Calculated properties

We ran LC-ωPBE on a Si dangling bond back-bonded to three O atoms near the interface of SiO<sub>2</sub> on Si<sub>0.75</sub>Ge<sub>0.25</sub>(110) strained to Si (4.3 Å into the amorphous SiO2 from interface 2, total charge 0, reaction: Si• + NH3 → Si-NH2 + H) (remark: one path at one site in one model; the bonds that change differ from those named; an end point may not be fully relaxed; the products have a lower arrangement; not checked against measurements) and found that its energy of the final state with respect to the neutral dangling bond plus free NH<sub>3</sub> is -0.03 eV.
When an O₂Si-back-bonded Si dangling bond near the SiO<sub>2</sub>/Si(110) interface (1.4 Å into the amorphous SiO2 from interface 1, total charge 0, reaction: Si• + NH3 → Si-NH2 + H) is calculated with RPBE (remark: one path at one site in one model; the released atom ends up bonded, not free; an end point may not be fully relaxed; the path dips below its end; not checked against measurements), the energy of the final state with respect to the neutral dangling bond plus free NH<sub>3</sub> is 0.64 eV.
We ran RPBE on a Si dangling bond (back-bonded to two Ge and one O) near the HfO<sub>2</sub>/SiO<sub>2</sub>/Si<sub>0.75</sub>Ge<sub>0.25</sub>(001) interface with Si<sub>0.75</sub>Ge<sub>0.25</sub> strained to Si (0.4 Å into the Si0.75Ge0.25 from interface 4, the lower (001) face of Si0.75Ge0.25 against SiO2, total charge 0, reaction: Si• + NH3 → Si-NH2 + H) (remark: one path at one site in one model; the bonds that change differ from those named; the end was held apart, and is no minimum; the released atom ends up bonded, not free; not checked against measurements) and found that its energy of the final state with respect to the neutral dangling bond plus free NH<sub>3</sub> is 0.65 eV.
When Si_2O≡Si dangling bond near the interface in Si(001)/SiO<sub>2</sub>/HfO<sub>2</sub> (0.6 Å into the Si from interface 1, the upper (001) face of Si against SiO2, total charge 0, reaction: Si• + NH3 → Si-NH2 + H) is calculated with RPBE (remark: one path at one site in one model; the bonds that change differ from those named; the released atom ends up bonded, not free; may include a change elsewhere in the stack; the products have a lower arrangement; not checked against measurements), the energy of the final state with respect to the neutral dangling bond plus free NH<sub>3</sub> is 0.49 eV.